## Cd1 Na1 Sb1 (Pnma, no. 62), -0.8% biaxial strain in the (001) plane
PBEsol+D3(BJ) results
calculated band gap: 0.00 eV